Relaxed structures from a DFT study of these cases:
- a 2-atom Sb cluster on TiN(111), with a full layer of O in the places of the next N
- a single Sb adatom on TiN(111), with a full layer of O in the places of the next N
- a 3-atom Sb cluster on TiN(111), with a full layer of O in the places of the next N
- a 4-atom Sb cluster on TiN(111), with a full layer of O in the places of the next N
- a 5-atom Sb cluster on TiN(111), with a full layer of O in the places of the next N
- a 6-atom Sb cluster on TiN(111), with a full layer of O in the places of the next N

They can include metastable forms and reference structures, such as a clean host or a free molecule. Learned potentials proposed many of the starting structures, and made any amorphous part.

A slab (N36O24Sb6Ti48), relaxed in RPBE with the first 48 atoms held:
114
Lattice="10.3475 0 0 -5.1737 8.9612 0 0 0 27.7" pbc="T T F"
O 1.725 0 2
O 6.898 0 2
O -0.862 1.494 2
O 4.311 1.494 2
O 1.725 2.987 2
O 6.898 2.987 2
O -0.862 4.481 2
O 4.311 4.481 2
O -3.449 5.974 2
O 1.725 5.974 2
O -0.862 7.468 2
O 4.311 7.468 2
Ti 3.449 0 2.95
Ti 8.623 0 2.95
Ti 0.862 1.494 2.95
Ti 6.036 1.494 2.95
Ti -1.725 2.987 2.95
Ti 3.449 2.987 2.95
Ti 0.862 4.481 2.95
Ti 6.036 4.481 2.95
Ti -1.725 5.974 2.95
Ti 3.449 5.974 2.95
Ti -4.312 7.468 2.95
Ti 0.862 7.468 2.95
N 0 0 4.17
N 5.174 0 4.17
N 2.587 1.494 4.17
N 7.761 1.494 4.17
N 0 2.987 4.17
N 5.174 2.987 4.17
N -2.587 4.481 4.17
N 2.587 4.481 4.17
N 0 5.974 4.17
N 5.174 5.974 4.17
N -2.587 7.468 4.17
N 2.587 7.468 4.17
Ti 1.725 0 5.389
Ti 6.898 0 5.389
Ti -0.862 1.494 5.389
Ti 4.311 1.494 5.389
Ti 1.725 2.987 5.389
Ti 6.898 2.987 5.389
Ti -0.862 4.481 5.389
Ti 4.311 4.481 5.389
Ti -3.449 5.974 5.389
Ti 1.725 5.974 5.389
Ti -0.862 7.468 5.389
Ti 4.311 7.468 5.389
N 3.449 0.002 6.641
N 0.862 1.491 6.642
N 6.034 1.494 6.641
N -1.723 2.985 6.643
N 3.446 2.993 6.639
N 0.862 4.485 6.644
N 6.039 4.48 6.641
N -1.721 5.972 6.644
N 3.446 5.977 6.644
N -4.31 7.466 6.642
N 0.86 7.471 6.643
N 3.449 8.957 6.643
Ti 5.171 0.002 7.877
Ti 2.591 1.5 7.882
Ti 7.756 1.487 7.874
Ti 0.007 2.99 7.875
Ti 5.166 2.988 7.878
Ti -2.584 4.479 7.876
Ti 2.584 4.485 7.879
Ti 0.007 5.982 7.896
Ti 5.168 5.97 7.874
Ti -2.58 7.468 7.879
Ti 2.576 7.467 7.896
Ti 5.172 8.958 7.876
N 4.314 1.487 9.119
N 9.48 1.495 9.136
N 1.72 2.989 9.132
N 6.906 2.992 9.124
N -0.866 4.481 9.137
N 4.312 4.484 9.13
N -3.447 5.979 9.135
N 1.726 5.969 9.14
N -0.861 7.465 9.142
N 4.313 7.473 9.135
N -3.458 8.958 9.126
N 1.728 8.959 9.139
Ti 3.42 0.003 10.335
Ti 6.05 1.518 10.324
Ti 3.463 2.957 10.324
Ti 3.461 6.002 10.346
Ti 0.871 1.495 10.376
Ti -1.719 2.983 10.405
Ti 0.834 4.483 10.356
Ti 6.034 4.486 10.372
Ti -1.718 5.978 10.404
Ti 0.877 7.44 10.357
Ti 6.036 7.459 10.399
Ti 3.445 8.957 10.411
O 0.002 0.001 11.368
O 2.585 1.497 11.354
O 7.757 1.493 11.374
O 0 2.978 11.378
O 5.181 2.995 11.358
O 7.759 4.477 11.364
O -0.003 5.976 11.388
O 5.177 5.967 11.374
O -2.589 7.47 11.378
O 2.586 7.472 11.382
O 5.146 0.039 11.538
O 2.607 4.448 11.544
Sb 5.124 0.225 13.718
Sb 2.762 4.362 13.717
Sb 5.221 3.022 14.351
Sb -2.714 8.759 14.645
Sb 1.06 2.281 14.682
Sb 3.388 1.94 16.438

A slab (N36O24Sb6Ti48), relaxed in PBEsol with the first 48 atoms held:
114
Lattice="10.3475 0 0 -5.1737 8.9612 0 0 0 27.7" pbc="T T F"
O 1.725 0 2
O 6.898 0 2
O -0.862 1.494 2
O 4.311 1.494 2
O 1.725 2.987 2
O 6.898 2.987 2
O -0.862 4.481 2
O 4.311 4.481 2
O -3.449 5.974 2
O 1.725 5.974 2
O -0.862 7.468 2
O 4.311 7.468 2
Ti 3.449 0 2.95
Ti 8.623 0 2.95
Ti 0.862 1.494 2.95
Ti 6.036 1.494 2.95
Ti -1.725 2.987 2.95
Ti 3.449 2.987 2.95
Ti 0.862 4.481 2.95
Ti 6.036 4.481 2.95
Ti -1.725 5.974 2.95
Ti 3.449 5.974 2.95
Ti -4.312 7.468 2.95
Ti 0.862 7.468 2.95
N 0 0 4.17
N 5.174 0 4.17
N 2.587 1.494 4.17
N 7.761 1.494 4.17
N 0 2.987 4.17
N 5.174 2.987 4.17
N -2.587 4.481 4.17
N 2.587 4.481 4.17
N 0 5.974 4.17
N 5.174 5.974 4.17
N -2.587 7.468 4.17
N 2.587 7.468 4.17
Ti 1.725 0 5.389
Ti 6.898 0 5.389
Ti -0.862 1.494 5.389
Ti 4.311 1.494 5.389
Ti 1.725 2.987 5.389
Ti 6.898 2.987 5.389
Ti -0.862 4.481 5.389
Ti 4.311 4.481 5.389
Ti -3.449 5.974 5.389
Ti 1.725 5.974 5.389
Ti -0.862 7.468 5.389
Ti 4.311 7.468 5.389
N 3.45 0 6.595
N 0.861 1.491 6.596
N 6.035 1.494 6.596
N -1.724 2.986 6.598
N 3.447 2.993 6.594
N 0.862 4.484 6.598
N 6.039 4.48 6.596
N -1.722 5.972 6.598
N 3.447 5.977 6.598
N -4.31 7.466 6.596
N 0.861 7.471 6.598
N 3.449 8.958 6.598
Ti 5.171 0.004 7.807
Ti 2.591 1.499 7.801
Ti 7.758 1.489 7.801
Ti 0.005 2.99 7.799
Ti 5.169 2.988 7.801
Ti -2.584 4.479 7.808
Ti 2.584 4.486 7.809
Ti 0.004 5.981 7.816
Ti 5.169 5.969 7.801
Ti -2.582 7.467 7.803
Ti 2.578 7.467 7.817
Ti 5.174 8.957 7.805
N 4.317 1.488 9.011
N 9.479 1.496 9.031
N 1.72 2.988 9.022
N 6.906 2.993 9.021
N -0.868 4.481 9.031
N 4.314 4.484 9.025
N -3.448 5.98 9.031
N 1.727 5.968 9.033
N -0.861 7.462 9.032
N 4.312 7.474 9.029
N -3.458 8.958 9.017
N 1.73 8.958 9.033
Ti 3.413 0.002 10.188
Ti 0.869 1.494 10.231
Ti 6.057 1.521 10.191
Ti 3.464 2.95 10.184
Ti 0.827 4.483 10.216
Ti 6.037 4.491 10.24
Ti 3.465 6.009 10.214
Ti 0.881 7.434 10.22
Ti -1.722 2.984 10.269
Ti -1.72 5.977 10.267
Ti 6.033 7.46 10.26
Ti 3.446 8.96 10.274
O 0.006 0.003 11.205
O 2.589 1.498 11.184
O 7.756 1.493 11.212
O 0.007 2.978 11.221
O 5.181 2.993 11.21
O 7.758 4.478 11.202
O 0 5.976 11.22
O 5.172 5.967 11.21
O -2.59 7.476 11.221
O 2.584 7.47 11.215
O 5.149 0.024 11.331
O 2.595 4.456 11.333
Sb 4.994 0.202 13.467
Sb 2.684 4.269 13.469
Sb 5.099 2.952 13.964
Sb 0.946 2.202 14.144
Sb -2.855 8.732 14.113
Sb 3.196 1.851 15.959
